Compound	Case	Theory	Remark	Result
one W atom on free-standing monolayer 1H-MoS2 with two S vacancies, one in each face and as close as they can be, at 4% biaxial tension	-	rev-vdW-DF2 on r²SCAN+rVV10 geometries	not checked against measurements; assumes that the spin changes freely	Eb for penetration through the sheet, from the landing site 1.80 eV
gaseous SiCl3(OiPr)	name: trichloro(isopropoxy)silane	ωB97M-V//ωB97X-D3(BJ)	-	ΔE for cation relaxation from the neutral equilibrium structure -0.72 eV